Simulation summary

## TbCo2In (space group #51)
r2SCAN meta-GGA results
plasma frequency: 2.63 eV
Fermi-surface rms average of vF: 2.94 ×10⁵ m/s
resistivity–mean free path product (ρλ): 22.6 ×10⁻¹⁶ Ω m²
ωp,min: 1.54 eV
largest intraband plasma frequency: 3.38 eV
ρ0λ along the best axis: 15.2 ×10⁻¹⁶ Ω m²

## In3GaBi4 (space group #215)
r2SCAN+rVV10 results
plasma frequency: 3.45 eV
Fermi-surface rms average of vF: 5.33 ×10⁵ m/s
resistivity–mean free path product (ρλ): 24.4 ×10⁻¹⁶ Ω m²

## ZrCoP (space group Pnma)
r2SCAN meta-GGA results
plasma frequency: 1.00 eV
Fermi-surface rms average of vF: 2.21 ×10⁵ m/s
resistivity–mean free path product (ρλ): 124 ×10⁻¹⁶ Ω m²
ωp,min: 0.81 eV
largest intraband plasma frequency: 1.16 eV
ρ0λ along the best axis: 91.8 ×10⁻¹⁶ Ω m²

## HoCo2Si2 (space group #139)
r2SCAN meta-GGA results
plasma frequency: 4.05 eV
Fermi-surface rms average of vF: 4.64 ×10⁵ m/s
resistivity–mean free path product (ρλ): 15.0 ×10⁻¹⁶ Ω m²
ωp,min: 3.46 eV
largest intraband plasma frequency: 5.03 eV
ρ0λ along the best axis: 10.9 ×10⁻¹⁶ Ω m²

## Ta2V4Ge3N3 (space group C2/c)
r2SCAN meta-GGA results
plasma frequency: 2.68 eV
Fermi-surface rms average of vF: 2.60 ×10⁵ m/s
resistivity–mean free path product (ρλ): 19.8 ×10⁻¹⁶ Ω m²
ωp,min: 1.95 eV
largest intraband plasma frequency: 3.01 eV
ρ0λ along the best axis: 16.3 ×10⁻¹⁶ Ω m²

## Pd2P (space group #62)
r2SCAN meta-GGA results
plasma frequency: 3.89 eV
Fermi-surface rms average of vF: 4.33 ×10⁵ m/s
resistivity–mean free path product (ρλ): 15.4 ×10⁻¹⁶ Ω m²
ωp,min: 3.74 eV
largest intraband plasma frequency: 3.97 eV
ρ0λ along the best axis: 14.9 ×10⁻¹⁶ Ω m²

## ReGa3 (space group P42/mnm)
r2SCAN meta-GGA results
plasma frequency: 1.93 eV
Fermi-surface rms average of vF: 2.16 ×10⁵ m/s
resistivity–mean free path product (ρλ): 31.6 ×10⁻¹⁶ Ω m²
ωp,min: 1.92 eV
largest intraband plasma frequency: 1.94 eV
ρ0λ along the best axis: 30.5 ×10⁻¹⁶ Ω m²

## Ca4AgAu2 (space group Cm)
r2SCAN meta-GGA results
plasma frequency: 2.81 eV
Fermi-surface rms average of vF: 3.98 ×10⁵ m/s
resistivity–mean free path product (ρλ): 26.6 ×10⁻¹⁶ Ω m²
ωp,min: 2.57 eV
largest intraband plasma frequency: 3.09 eV
ρ0λ along the best axis: 22.9 ×10⁻¹⁶ Ω m²